r2SCAN+rVV10 predicts that a free-standing (110) slab of monoclinic (P21/c) HfO$_{2}$ with 8 cation layers (surface loading of 4 H$_{2}$O for every 38 Å² of each face) (remark: not checked against measurements) has a cation layer 1–2 spacing (surface layer = 1, avg. of both sides) of 1.536 angstrom, a cation layer 2–3 spacing (surface layer = 1, avg. of both sides) of 2.073 angstrom, a cation layer 3–4 spacing (surface layer = 1, avg. of both sides) of 1.527 angstrom and a cation layer 4–5 spacing (surface layer = 1, avg. of both sides) of 2.087 angstrom.
r2SCAN+rVV10 predicts that a free-standing (111) slab of monoclinic (P21/c) Hf$_{0.5}$Zr$_{0.5}$O$_{2}$ with 5 cation layers (Hf and Zr ordered on alternate planes, bare slab biaxially strained by +1.5%) (remark: not checked against measurements) has a cation layer 1–2 spacing (surface layer = 1, avg. of both sides) of 2.779 angstrom and a cation layer 2–3 spacing (surface layer = 1, avg. of both sides) of 2.794 angstrom.
r2SCAN+rVV10 predicts that a free-standing (-111) slab of monoclinic (P21/c) ZrO$_{2}$ with 6 cation layers (adsorbate-free) (remark: not checked against measurements) has a cation layer 1–2 spacing (surface layer = 1, avg. of both sides) of 3.175 angstrom, a cation layer 2–3 spacing (surface layer = 1, avg. of both sides) of 3.166 angstrom and a cation layer 3–4 spacing (surface layer = 1, avg. of both sides) of 3.167 angstrom.